Computed values

## Zr₃TiV₂C₆ (space group P3m1)
DFT (PBEsol) results
stiffness matrix element C33: 470.5 GPa
stiffness matrix element C44: 191.0 GPa
Hill-averaged Poisson ratio: 0.230
aggregate compressional wave velocity V_P: 8.846 km s⁻¹
polycrystalline transverse sound velocity: 5.239 km s⁻¹
elastic Debye temperature θ_D: 779.2 K

## GeSi₂ (space group Imma), -0.5% [010] uniaxial strain
r2SCAN meta-GGA results
distance from Ge to its farthest first-shell neighbor: 2.433 Å
⟨ε_⊥⟩: 0.096 %

## CsNaAg₂Te₂ (space group P-3m1)
DD-r2SCANH results
computed smallest direct gap: 1.443 eV

## TiAlC2 (space group P-6m2)
optB88-vdW results
DOS within ~0.2 eV of E_F: 0.604 states/eV per atom
average electron speed at the Fermi level: 3.442 10⁵ m/s